Simulation summary

Compound, Symmetry, Case, Theory, Remark, Isotropic ¹³C hyperfine coupling constant [MHz], Dipolar ¹³C hyperfine coupling constant T (A∥ = a_iso + 2T) [MHz]
4H-silicon carbide, P6₃mc, "Si_C–Ti_Si complex, 4H polytype, charge +3, spin 1/2, on the quasi-cubic site of C and the quasi-cubic site of Si, about Cs symmetry, nucleus: C with 4 Si at 1.87 to 1.90 Å, 3.74 Å from the atom with the most spin, mean of 2 alike", r²SCAN on HSE06 geometries, the ground state is unsure; in a test radical the isotropic part was over 25% off the all-electron value, 4.04, 1.59